Simulation summary

r2SCAN+rVV10 predicts that H2 adsorbed on amorphous SiO2 with 4.1 OH per nm², carrying the product of O-H* + Mo(cht)(CO)3 → O-Mo(CO)3(cht·H)* (1.45 nm² surface unit cell) (remark: one patch of a glass that a learned potential made; the slab has a lower form) has a smallest adsorbate–substrate H–H separation of 2.17 Å and a net Bader charge of the adsorbed molecule of 0.01 e.